r²SCAN+rVV10//rev-vdW-DF2 gives CH3C(CH2)CH3 on the Al/Co-terminated (110) surface of CoAl (remark: the same calculation in rev-vdW-DF2 missed its lab check; the slab's lower magnetic state isn't used) an adsorption energy ΔE_ads (exothermic negative) of -1.47 eV and a formation energy (reference species: CH4(g), H2(g)) of 2.23 eV. r2SCAN gives P on Ga's site in wurtzite GaN (space group P63mc) (charge +2) an on-site force constant of P along the softest direction of 35.8 eV/Å², an on-site force constant of P along the intermediate principal axis of 36.7 eV/Å² and a P self-force constant along the stiffest principal axis of 36.7 eV/Å². harmonic transition-state theory on r²SCAN+rVV10//rev-vdW-DF2 gives SiIOH* → OH* + SiI* on Si-terminated Mo3Si(110) (remark: the same calculation in rev-vdW-DF2 missed its lab check on barriers) a log10 k_fwd (s⁻¹) at 200 °C of 6.4, a log10 k_fwd (s⁻¹) at 300 °C of 7.4, a log10 k_fwd (s⁻¹) at 400 °C of 8.1 and a log10(k_rev/s⁻¹) at 300 °C, per site at unit coverages of 9.7. transition-state theory on rev-vdW-DF2//r²SCAN+rVV10 gives the reaction Ru(EtCp)2 → Ru(EtCp)* + EtCp* (Ru(EtCp)2 = bis(ethylcyclopentadienyl)ruthenium) at a full inhibitor layer of butanethiol (bound by BuSH → C4H9S* + ½ H2; 5.9 per nm²) on bare Mo(110) (1.54 nm² cell, gas at 10 Pa) (remark: not checked against measurements; from a constrained structure, not a true saddle; the final products' energy is unknown; the inhibitors move aside, over an unknown barrier; with estimated vibrations) a common logarithm of the net per-site reaction rate in s⁻¹ at 150 °C, competition from other reactions ignored of -94.4, a common logarithm of the net per-site reaction rate in s⁻¹ at 250 °C, competition from other reactions ignored of -76.7 and a common logarithm of the net per-site reaction rate in s⁻¹ at 350 °C, competition from other reactions ignored of -64.6. HSE06 on r²SCAN geometries predicts that a Zn atom (bonded to 4 O at 1.92 to 2.00 Å) in amorphous Ga-Zn oxide (Ga:Zn = 1:2) (defect-free, quenched sample 2) (remark: such values missed their lab check; a learned potential made the glass) has an electric quadrupole interaction constant C_Q(⁶⁷Zn) of 17.0 MHz. RPBE//r²SCAN+rVV10 gives the etch step (*O)2SiF2 + HF(g) + HF(g) → (*O)SiF3 + *OH + HF(g) (HF breaking the Si-O back bond, with a second HF as the proton's relay) on α-quartz SiO2(0001) with 9.7 OH per nm², all in geminal Si(OH)2 pairs (1.44 nm² cell) (remark: not checked against measurements; a better way to the gas may need less) a ΔE_des of the gaseous product of -0.01 eV. PBE0-D3(BJ)//ωB97X-D3(BJ) gives the dissociative (e,2e) reaction of gas-phase FSO3H leading to neutral HOSFO and the O⁺ ion (parent molecule: fluorosulfonic acid) (remark: not checked against measurements) a 0 K thermochemical limit for the reaction of 18.16 eV. r²SCAN+rVV10 gives wurtzite AlN doped with 25% In on the cation sites, with the dopants aligned in continuous columns along the c axis (stress-free, Al36In12N48 cell, uniform polarization reversal through the layered hexagonal structure) (remark: this method missed its lab check; real films switch at far lower fields) a forward-switching intrinsic Ec, from the steepest gradient of the energy–polarization path of 39.9 MV/cm and a backward-switching intrinsic Ec, from the steepest gradient of the energy–polarization path of 39.9 MV/cm. r²SCAN + T-matrix and Boltzmann transport predicts that a substitutional sodium dopant in diamond (carbon) (charge +1, 2 unpaired electrons, no free-carrier scattering, 1e20 defects/cm³) (remark: this method missed its lab check on dopants that give free carriers; leaves out scattering by the defect's spin or reorientation; rough, as its spin state depends on the k-points) has an average inverse phonon lifetime due to defects at 4 THz of 3.6 ns⁻¹, an average inverse phonon lifetime due to defects at 6 THz of 770 ns⁻¹, an average inverse phonon lifetime due to defects at 8 THz of 50 ns⁻¹, an average inverse phonon lifetime due to defects at 12 THz of 61 ns⁻¹, an average inverse phonon lifetime due to defects at 16 THz of 140 ns⁻¹ and an average inverse phonon lifetime due to defects at 24 THz of 130 ns⁻¹. HSE06 on r²SCAN geometries predicts that an O atom (bonded to 1 In, 1 Ga and 1 Zn; 3.37 Å from the defect) at interstitial H (charge -1; as H on metal; nearest metals In at 1.8 Å, In at 2.1 Å, Ga at 2.9 Å, In at 3.0 Å and Ga at 3.4 Å) in amorphous In-Ga-Zn-O (In:Ga:Zn = 2:3:1) (remark: such values missed their lab check; a learned potential made the glass; usually not the lowest form at this charge) has a ¹⁷O quadrupole coupling constant (C_Q) of 5.55 MHz. harmonic transition-state theory on rev-vdW-DF2 predicts that dissociation of adsorbed BH2OC(CH3)(CHC(CH3)(O)) into acac* and BH2* on Ru(10-15) (acac: acetylacetonate) (remark: this method missed its lab check on barriers) has a log10 k_fwd (s⁻¹) at 200 °C of 6.7, a log10 k_fwd (s⁻¹) at 300 °C of 8.0, a log10 k_fwd (s⁻¹) at 400 °C of 8.9, a log10(k_rev/s⁻¹) at 300 °C, per site at unit coverages of 4.3 and a log10 of the probability of reaction per surface impingement from the gas at 300 °C of 0.0. r²SCAN+rVV10 predicts that a slab model of the monoclinic Hf0.5Zr0.5O2 (011) surface (P21/c, free-standing, 8 cation layers) (Hf and Zr in alternate planes, at +3% biaxial strain, bare) (remark: not checked against measurements) has an effective coordination number (ECN) in cation layer 7, counting from the face with higher E_vac of 6.2 and an effective coordination number (ECN) in cation layer 8, counting from the face with higher E_vac of 5.0. RPBE//rev-vdW-DF2 predicts that iridium acetylacetonate Ir(acac)3 on iridium (111) precovered with silicon at 15.5 atoms/nm² (1.61 nm² cell, acac: acetylacetonate) (remark: the same calculation in rev-vdW-DF2 missed its lab check on clean surfaces; it binds differently on the clean surface) has a weakening of adsorption relative to the clean surface (positive if weaker) of -1.28 eV. RPBE//r²SCAN+rVV10 predicts that the reaction CH(CH3)2* → H* + C3H6(g) (β-hydride elimination; the group's β H atom goes to a surface Ge atom that is two bonds from its site) at the two atoms of one dimer (Ge-CH(CH3)2 and Ge-H) on otherwise clean Si(001)-2×1, with its top layer of Ge (2.36 nm² cell) (remark: not checked against measurements; a spin crossing wasn't calculated; a state with two lone dangling bonds may have a lower, spin-polarized form) has a barrier height ΔE‡ of 1.75 eV, a reverse activation energy relative to the adsorbed products of 0.63 eV and an overall ΔE‡ including the desorption step (greatest rise from any state to any that follows it) of 1.75 eV. r²SCAN ΔSCF gives a Zn atom (neighbours O at 1.96, 2.00, 2.06 and 2.22 Å; H at 1.74 Å; nearest metal In at 2.86 Å; 1.74 Å from the defect) at an O vacancy holding one H (charge -1; as H on metal; the missing O was bonded to 2 Ga and 1 Zn; nearest metals Zn at 1.4 Å, Ga at 1.4 Å, Ga at 2.0 Å, Zn at 3.4 Å and Zn at 3.7 Å) in amorphous phase of InGaZnO4 (3 K/ps quench) (remark: not checked against measurements; a learned potential made the glass; it may ionize in a larger cell; metals trap two of the electrons, and in HSE06 such forms are almost never as stable as charge +1; without the cell's charged background, about 0.2 eV higher per unit of positive charge) a Zn 2p chemical shift in binding energy, referenced to the average of all Zn sites in the defect-free film of -0.43 eV. PBEsol gives Al on Ti's site in a stack of amorphous HfO2 and amorphous SiO2 between TiN(001) electrodes with 1.7 more O per nm² (in the electrode's outer plane at interface 1 (with the amorphous HfO2), at a site bonded to 5 N + 1 O, 8.6×10¹³ per cm²) (remark: one site in one model; only its sign was checked against measurements) an electron barrier shift (positive for an increase in effective work function) of -0.04 eV. rev-vdW-DF2 gives H2 on the Si-terminated (10-12) surface of TaSi2 (remark: this method missed its lab check on binding energies) a ΔG_ads (harmonic approximation, 200 °C, 10 Pa) of 0.61 eV, a ΔG_ads (harmonic approximation, 300 °C, 10 Pa) of 0.74 eV and a ΔG_ads (harmonic approximation, 400 °C, 10 Pa) of 0.86 eV. ωB97M-V/SMD//B3LYP-D4 gives Si-Si bond cleavage in Si(SiH3)2(OH)-SiH3 (a cluster model of silicon) by F⁻ in aqueous solution (2 further explicit waters, etchant at 1 mol/L, associative path) (remark: this method missed its lab check) a largest free energy barrier at 25 °C measured from the reactants or any preceding minimum of 44.9 kJ/mol, a log10 k (Eyring, per bond, k in s⁻¹, 25 °C, 1 M etchant) of 4.9 and an Eyring log(k2/M⁻¹ s⁻¹) per bond at 25 °C and infinite dilution of 4.9. r²SCAN on HSE06 geometries predicts that aluminum replacing hafnium in hafnium oxide (HfO2) (space group Pca2_1) (charge +1, spin 1, about C1 symmetry, nucleus: O with 1 Al at 2.02 Å and 2 Hf at 2.16 to 2.31 Å, with the most spin, mean of 2 alike) (remark: a lower, rearranged state exists; the electron may be partly the host's own) has a nuclear quadrupole coupling constant of ¹⁷O of -11.6 MHz and a Voronoi atomic spin population ρ of 0.728 electrons. r²SCAN+rVV10 gives an anatase TiO2 supercell of 8 formula units with 1 La and 1 Sb substituting for Ti (lowest arrangement found, stress-free, space group P1, the ideal anatase cell's axes a ≤ b) (remark: not checked against measurements) a unit-cell dimension a of 3.781 Å, a length of lattice vector b of 3.861 Å, a unit cell parameter c of 10.433 Å, a unit-cell volume per formula unit (V/Z) of 38.07 Å³ and a maximum deviation from 90° of the angles between lattice vectors of 0.7 degrees. r²SCAN on r²SCAN+rVV10 geometries gives an O atom (in CO2; bonded to C, and to Si of the surface) of reacted CO2 (turned into C2H3O2 (with CH3 from the slab, on Si)) on Si(111) with a full monolayer of CH3 in on-top sites (coverage 0.87 per nm²) (remark: other products may be lower) a ground-state partial charge on O from Bader analysis of -1.41 e, a q_Bader(O) with the core hole (hole charge included) of -0.83 e and an adsorbate Bader electron gain in the core-hole state (overstates charge transfer) of 0.45. RPBE//rev-vdW-DF2 gives SiH4 adsorbed on Si-terminated tetragonal WSi2(112) (remark: the same calculation in rev-vdW-DF2 missed its lab check) an adsorption energy ΔE_ads (exothermic negative) of 0.10 eV. HSE06 on r²SCAN geometries predicts that SnO2 (P42/mnm) with W on 6.25% of the Sn sites (1.7×10²¹ cm⁻³) (periodic array of neutral dopants, at the undoped r2SCAN lattice, no spin-orbit coupling) (remark: not checked against measurements; dopant states pin the Fermi level, so the carrier count is an estimate) has a mean energy of the second-lowest minority-spin W d level in the conduction band (above the valence band edge) of 6.41 eV, a bottom of the second-lowest minority-spin W d level in the conduction band (above the valence band edge) of 6.00 eV, a top of the second-lowest minority-spin W d level in the conduction band (above the valence band edge) of 6.90 eV, a filling of the second-lowest minority-spin W d level in the conduction band of 0.0 % and a share on W of the second-lowest minority-spin W d level in the conduction band of 53 %. HISS gives aluminum replacing silicon in sinoite (disilicon dinitride oxide) (net spin 1 μB at charge 0 and 0 μB at charge -1) (remark: the carrier changes its orbital on the way; from an extrapolated curve; such barriers missed their lab check, and real ones can be far lower) a classical hole trapping barrier from configuration-coordinate potential energy curves, defect charge -1 before capture of 0.00 eV. transition-state theory on r²SCAN+rVV10 predicts that the reaction O-H* + Ru(tmm)(CO)3 → O-Ru(CO)3(tmm·H)* (Ru(tmm)(CO)3 = tricarbonyl(trimethylenemethane)ruthenium) at a full inhibitor layer of bis(dimethylamino)dimethylsilane (bound by SiMe2(NMe2)2 + H* → SiC4H12N* + C2H7N; 1.4 per nm²), less one molecule per cell, on Cu native-oxide surrogate, Cu2O(100) with 5.6 bridging OH per square nanometer (1.43 nm² cell, gas at 10 Pa) (remark: not checked against measurements; the product can fall back, so it assumes a further step that takes 1 s; with estimated vibrations) has a common logarithm of the net per-site reaction rate in s⁻¹ at 150 °C, competition from other reactions ignored of -7.5, a common logarithm of the net per-site reaction rate in s⁻¹ at 250 °C, competition from other reactions ignored of -8.7 and a common logarithm of the net per-site reaction rate in s⁻¹ at 350 °C, competition from other reactions ignored of -9.5. transition-state theory on r²SCAN+rVV10 predicts that the reaction [C2H3O2]* + Ru(EtCp)(dmpd) → dmpd* + [C2H3O2]Ru(EtCp) (Ru(EtCp)(dmpd) = (2,4-dimethylpentadienyl)(ethylcyclopentadienyl)ruthenium) at a full inhibitor layer of acetic acid (bound by AcOH + NH2* → C2H3O2* + NH3; 4.3 per nm²), less one molecule per cell, on amorphous Si3N4 with 4.3 NH2 and 4.3 NH per nm² (1.16 nm² cell, gas at 10 Pa) (remark: not checked against measurements; from a constrained structure, not a true saddle; its edge-sharing tetrahedra may be unusually reactive; one patch of a glass that a learned potential made; the slab has a lower form; with estimated vibrations) has a log10 of the prefactor of the reaction from the adsorbed state in s⁻¹ at 250 °C of 14.3 and a common logarithm of the forward reaction rate coefficient (per second, from the adsorbed state) at 250 °C of -33.8. rev-vdW-DF2 predicts that freestanding monolayer h-BN with Sb substituted at the N site has a favoured charge state q for EF in the middle of the gap of 0.00 e. RPBE//rev-vdW-DF2 predicts that D022 tantalum trialuminide (remark: not checked against measurements) has a temperature-dependent free energy of formation evaluated at 200 °C in the harmonic approximation of -0.273 eV/atom, a temperature-dependent free energy of formation evaluated at 300 °C in the harmonic approximation of -0.266 eV/atom and a temperature-dependent free energy of formation evaluated at 400 °C in the harmonic approximation of -0.259 eV/atom. PBE0-D3(BJ) predicts that the gas-phase reaction B(vinyl)3 → BH(vinyl)2 + C2H2 (remark: not checked against measurements) has a one-step enthalpy of the transition state relative to the reactants at 298 K of 223.8 kJ/mol and an entropy of activation at 298 K and 1 bar (one step) of 17 J/(mol K). HSE06 + Boltzmann transport with a constant mean free path predicts that NiPdP (space group P-62m) (r2SCAN structure) (remark: the same calculation in r2SCAN missed its lab check) has an apparent Hall density at T = 295 K based on the magnitude of the average RH of 9.75 ×10²² cm⁻³ and a μH/λ at 295 K (mean free path λ in nm) of 0.444 cm² V⁻¹ s⁻¹. HSE06-D3//r²SCAN+rVV10 predicts that trisilylamine adsorbed on bare rutile SnO2(110) (coverage 0.78 per nm², intact) (remark: not checked against measurements; depends on the slab's thickness; at best metastable, as a reacted form is lower in r2SCAN+rVV10) has an adsorbate binding energy Eb (more negative = stronger binding) of -1.97 eV. HSE06 on r²SCAN+rVV10 geometries gives HfO2:(Y,F) in the polar Pca2₁ phase, 6.25% cation-site Y and 3.12% anion-site F (stress-free, one quasi-random Hf30Y2O62F2 cell, uniform polarization reversal through the tetragonal structure) (remark: the tetragonal structure is distorted) a calculated electronic band gap (at the transition state) of 6.29 eV.